| Crystal | Space group | Theory | Result |
|---|---|---|---|
| ZrVRu2 | Fm-3m | r²SCAN | ratio of absorption cross-section to particle volume for a small sphere suspended in water at wavelengths of 400 to 700 nm 8.1 μm²/μm³; ratio of absorption cross-section to particle volume for a small sphere suspended in water at wavelengths of 700 to 1350 nm 3.2 μm²/μm³ |
| triclinic C₂₈H₃₆S₂ | P1̄, triclinic | r²SCAN+rVV10 | me* (DOS) 3.6 m_0; effective density of states for electrons at T = 300 K 1.7e+20 cm⁻³; splitting between the lowest and second-lowest conduction bands 0.68 eV; effective mass of holes 5.7 m_0; effective hole mass for density of states calculations 5.1 m_0; effective valence band density of states (300 K) 2.8e+20 cm⁻³ |
| monoclinic Cr₂Al₄Mn₃O₁₂ | C2/m, monoclinic | r²SCAN+U | energy above the convex hull 0.0 meV/atom; mass per unit volume 4.43 g/cc |
| tetragonal InSrP | P4/nmm, tetragonal | r²SCAN+rVV10 | first-neighbor distance r(In–P) 2.45 angstrom; first-neighbor distance r(Sr–P) 3.06 angstrom |